First-principles data

## triclinic C8H9NO3 in P-1
r2SCAN+rVV10 results
field gradient Vzz (N): -7.15 ×10²¹ V/m²
field gradient's asymmetry (N): 0.42
quadrupole coupling size (N): 3.53 MHz
highest NQR line (N): 3.02 MHz

## tetragonal LaMg5Sc4 in P4/mmm
DFT (r2SCAN) results
field gradient Vzz (La): -13.3 ×10²¹ V/m²
field gradient's asymmetry (La): 0.02
quadrupole coupling size (La): 66.3 MHz
highest NQR line (La): 14.2 MHz